Simulation summary

HSE06+D3(BJ) run on SiSbTe2S (space group #1) (remark: doubtful: it includes the strain energy of another functional's geometry) finished: E_mix (ref. SiSbTe3 and SiSbS3, both R-3) = 15.50 meV atom⁻¹